First-principles data

CuGaOS (P3m1) by DFT (PBEsol) (remark: without LO-TO splitting) => top optical phonon 362 cm⁻¹